Calculated properties

With GGA-PBE, we obtain for a sheet of CaH2O2 (+1.5% biaxial strain in its plane) an ionization energy of 4.92 eV.

With GGA-PBE, we obtain for ZrSiC2 (P-4m2) a lowest optical phonon at the zone centre (negative if imaginary) of 224.9 cm⁻¹.

With GGA-PBEsol, we obtain for Ba2ZrPbO6 (I4/m) a lattice constant a of 5.943 Å, a lattice constant c of 8.500 Å, a density of 7.401 g/cm³ and a mean distance to the nearest neighbour of 2.229 Å.

With Tersoff (force field), we obtain for SiGe (P3m1) a lowest optical phonon at the zone centre (negative if imaginary) of 77.90 cm⁻¹.

Calculations on beta-AlGaO₃ with GGA-PBEsol yield a hole mass (harmonic mean over directions) of 4.088 m_e.

With PET-OMat-S (machine-learned potential), we obtain for CoPtMnNi (P4mm) (remark: doubtful: it relaxed to a cell whose proportions differ from the given one's by over 8%; without LO-TO splitting) a highest zone-center phonon of 264 cm⁻¹.

Calculations on InGaAlP₃ (Imm2) (under biaxial strain of +1.5% in the (001) plane) with GGA-PBE yield a longest distance from Al to its first shell of neighbours of 2.413 Å and a strain normal to the (001) plane of -1.459 %.

With GGA-PBE, we obtain for AlInN₂ (P4/mmm) a density of 6.387 g/cm³, a mean distance to the nearest neighbour of 2.225 Å, a lattice constant a of 3.150 Å, a lattice constant c of 4.451 Å and a mean distance from the Al site to its 6 nearest neighbours of 2.226 Å.

Calculations on Cd2SnMgO4 (Pmm2) (+1.6% biaxial strain in the (001) plane) with GLLB-SC yield a computed smallest direct gap of 2.763 eV.

With GGA-PBE, we obtain for InGaAl₂N₄ (P3m1) (under biaxial strain of +2% in the (0001) plane) a strain normal to the (0001) plane of -1.022 %.

With MS2, we obtain for SnCuS2 (P4mm) a computed band gap of 0.00 eV.

Experiment gives unstrained BaTiO3 (tetragonal, P4mm) a smallest direct gap of 3.13 eV (single crystal, 298 K, from k^2 extrapolation, optical absorption edge). Calculations on tetragonal BaTiO₃ (P4mm) (under biaxial strain of -0.5% in the (100) plane) with GW (G0W0@PBE) yield a computed smallest direct gap of 3.786 eV.